Computed values

Ag2 Bi2 Cs1 Rb3 in No. 6 by DFT-PBEsol → calculated minimum direct band gap 0.812 eV
C2H2BClF3N in No. 2 by HSE06+D3(BJ) (remark: doubtful) → hole effective mass (harmonic mean over directions) 7.233 m₀
Ag3 Sc3 Te8 V1 in No. 166 by DFT-PBEsol → net magnetization 0.11 μB per atom
Br6 Mg1 Mn1 in No. 149 by hybrid DFT (HSE06) → electron effective mass 0.91 m₀